First-principles data

| Crystal | System | Functional | Total magnesium spin population [electrons] | Total oxygen spin population [electrons] | Total rhenium spin population [electrons] |
|---|---|---|---|---|---|
| Mg1 O1 | Re_Mg center, defect charge +2, electron spin 3/2, local symmetry close to Oh | PBEsol on HSE06 geometries | 0.06 | 0.85 | 2.09 |